Calculated properties

Formula & Symmetry & Theory & Remark & ΔE_mix vs. P-43m PbSi3C4 and P-43m GeSi3C4 [meV per atom] \\
\hline
Pb2GeSi9C12 & P3m1 & r²SCAN & doubtful: it includes the strain energy of another functional's geometry & 7.146 \\